DFT results

formula & case & theory & B-Br internuclear distance for the bond broken in going from reactants to products [Å] & MBO of the B–Br bond that breaks in the reaction & Al-C internuclear distance for the bond broken in going from reactants to products [Å] & MBO of the Al–C bond that breaks in the reaction & r(B–C) for the bond made in the reaction [Å] & B-C Mayer bond order (bond formed by the reaction) \\
\hline
pre-reaction complex of the gas-phase ligand exchange BBr3 + Al(C2H5)3 → BBr2CH2CH3 + Al(C2H5)2Br & S = 0 & ωB97X-D3(BJ) & 2.01 & 1.13 & 2.09 & 0.53 & 1.65 & 0.87 \\